Simulation summary

compound & symmetry & system & method & remark & E$_{vac}$ − E$_{F}$ [eV] \\
\hline
Au$_{3}$V(100) surface & P4/nmm & slab thickness = 9.3 Å & HSE06 & - & 4.65 \\
Mo$_{2}$WV$_{2}$(0001) surface & R$\bar{3}$m & slab thickness = 4.4 Å & r2SCAN & - & 3.59 \\
RhBaTeO$_{6}$ & - & film, in (11$\bar{2}$0) orientation,, thickness ≈ 8 Å, indices referred to the ordered cell, Se substituted for the outermost O & PBEsol & - & 4.99 \\
AlAgCo$_{2}$(11$\bar{2}$0) surface & P$\bar{6}$m2 & slab thickness = 4.0 Å & HSE06 & doubtful: the run may have ended in a false, metastable or unconverged electronic or spin state & 4.23 \\